At the PBE0-D3(BJ)//ωB97X-D3(BJ) level, the gas-phase dissociation AlMe(NMe2)2 → AlMe(NMe2) + NMe2 (remark: not checked against measurements) shows a bond dissociation energy at 0 K of 3.69 eV.
According to PBE0-D3(BJ)//ωB97X-D3(BJ), the gas-phase dissociation SiMe2(OMe) → SiMe2 + OCH3 (remark: not checked against measurements) has a bond dissociation energy at 0 K of 3.74 eV.
According to PBE0-D3(BJ)//ωB97X-D3(BJ), the loss of OH from SnF(OH) to give SnF in the gas phase (remark: not checked against measurements) has a bond dissociation energy at 0 K of 4.00 eV.
At the ωB97M-V//ωB97X-D3(BJ) level, the gas-phase dissociation Br2 → Br + Br (parent molecule: bromine) (remark: not checked against measurements) shows a bond dissociation energy at 0 K of 1.79 eV.
According to B2GP-PLYP-D3(BJ)//ωB97X-D3(BJ), the gas-phase dissociation HCOOMe → CH3OCO + H (parent molecule: methyl formate) (remark: not checked against measurements) has a bond dissociation energy at 0 K of 4.13 eV.
According to ωB97M-V//ωB97X-D3(BJ), the reaction SiI(g) → Si(g) + I(g) (remark: not checked against measurements) has a bond dissociation energy at 0 K of 2.99 eV.
According to CCSD(T)//ωB97X-D3(BJ), the gas-phase dissociation As(OMe)3 → As(OMe)2 + OCH3 (remark: not checked against measurements) has a bond dissociation energy at 0 K of 3.43 eV.
At the r2SCAN-D4//ωB97X-D3(BJ) level, the loss of SiH3O from TiCl3(OSiH3) to give TiCl3 in the gas phase (remark: not checked against measurements) shows a bond dissociation energy at 0 K of 4.83 eV.
According to CCSD(T)//ωB97X-D3(BJ), the gas-phase dissociation SiHI → SiI + H (remark: not checked against measurements) has a bond dissociation energy at 0 K of 3.04 eV.
At the CCSD(T)//ωB97X-D3(BJ) level, the loss of NH2 from B(NH2)3 to give B(NH2)2 in the gas phase (remark: not checked against measurements) shows a bond dissociation energy at 0 K of 5.33 eV.
According to r2SCAN-D4//ωB97X-D3(BJ), the dissociation of ReOF3 into ReOF2 and F in the gas phase (remark: not checked against measurements) has a bond dissociation energy at 0 K of 4.35 eV.
At the ωB97M-V//ωB97X-D3(BJ) level, the gas-phase dissociation SiH2(NsBu2) → SiH2 + NsBu2 (remark: not checked against measurements) shows a bond dissociation energy at 0 K of 2.76 eV.
According to r2SCAN-D4//ωB97X-D3(BJ), the gas-phase dissociation TiCl4(SMe2) → TiCl4 + Me2S (remark: not checked against measurements) has a bond dissociation energy at 0 K of 0.52 eV.
According to r2SCAN-D4//ωB97X-D3(BJ), the loss of H2O from SnH2(OH2) to give SnH2 in the gas phase (remark: not checked against measurements) has a bond dissociation energy at 0 K of 0.55 eV.
At the ωB97M-V//ωB97X-D3(BJ) level, the gas-phase dissociation Si(OMe)2(OEt) → Si(OMe)2 + OEt (remark: not checked against measurements; a structure keeps a stray imaginary mode) shows a bond dissociation energy at 0 K of 2.58 eV.
According to CCSD(T)//ωB97X-D3(BJ), the dissociation of IrCl2Br2 into IrCl2Br and Br in the gas phase (remark: not checked against measurements; a ground state's spin is unsure) has a bond dissociation energy at 0 K of 1.68 eV.
According to ωB97M-V//ωB97X-D3(BJ), the gas-phase dissociation TaCl4(OSiMe3) → TaCl3(OSiMe3) + Cl (remark: not checked against measurements) has a bond dissociation energy at 0 K of 3.91 eV.
At the PBE0-D3(BJ)//ωB97X-D3(BJ) level, the gas-phase dissociation Ni(vtms)(CO)2 → Ni(vtms)(CO) + CO (vtms: vinyltrimethylsilane) (remark: not checked against measurements) shows a bond dissociation energy at 0 K of 1.63 eV.
According to ωB97M-V//ωB97X-D3(BJ), the dissociation of C2H3 into C2H2 and H in the gas phase (parent molecule: vinyl radical) (remark: not checked against measurements) has a bond dissociation energy at 0 K of 1.53 eV.
At the r2SCAN-D4//ωB97X-D3(BJ) level, the gas-phase dissociation MeSO3H → SO2(OH) + CH3 (parent molecule: methanesulfonic acid) (remark: not checked against measurements) shows a bond dissociation energy at 0 K of 2.94 eV.
According to B2GP-PLYP-D3(BJ)//ωB97X-D3(BJ), the dissociation of POCl2 into PCl2 and O in the gas phase (remark: not checked against measurements) has a bond dissociation energy at 0 K of 4.78 eV.
According to PBE0-D3(BJ)//ωB97X-D3(BJ), the gas-phase dissociation WO2(OiPr)2 → WO(OiPr)2 + O (remark: not checked against measurements) has a bond dissociation energy at 0 K of 6.96 eV.
According to ωB97M-V//ωB97X-D3(BJ), the loss of FCO from C2F5COF to give C2F5 in the gas phase (parent molecule: pentafluoropropionyl fluoride) (remark: not checked against measurements) has a bond dissociation energy at 0 K of 3.74 eV.
According to r2SCAN-D4//ωB97X-D3(BJ), the gas-phase dissociation TiCpMe → TiCp + CH3 (remark: not checked against measurements; a ground state's spin is unsure) has a bond dissociation energy at 0 K of 2.81 eV.